Q: What does HSE06 give for BiLaNa₂Te₂S₂ (space group P2/m) (remark: doubtful: it includes the strain energy of another functional's geometry)?
A: The energy relative to the composition-weighted average of Na₂LaBiTe₄ and Na₂LaBiS₄ in their P2/m forms is 27.66 meV per atom.